Within transition-state theory on r2SCAN+rVV10 (no better than guessing on published processes), the initial uptake of tetrakis(dimethylamido)hafnium after the inhibitor iodoethane (100 Pa; a layer with a one-molecule gap in each cell wherever it stays) on bare W(110) versus amorphous Si3N4 with 4.3 NH2 and 4.3 NH per nm² (at 10 Pa precursor) (remark: this method missed its lab check on sticking probabilities; first steps on ideal surfaces, not a film's selectivity; one patch of a glass that a learned potential made; the slab has a lower form; this approach missed its lab check on selectivity; uptake on W(110) may be too high) is found to have a log10 of the uptake rate on W(110) over that on Si3N4 (150 °C) of -5.1, a log10 of the uptake rate on W(110) over that on Si3N4 (250 °C) of -4.5 and a log10 of the uptake rate on W(110) over that on Si3N4 (350 °C) of -3.8.